Calculated properties

[HSE06 hybrid DFT] CuAg2C3N3Se2S (Cm, #8) (remark: doubtful: it includes the strain energy of another functional's geometry): energy relative to the composition-weighted average of CuAg2C3N3S3 and CuAg2C3N3Se3 in their Cm forms = 3.037 meV/atom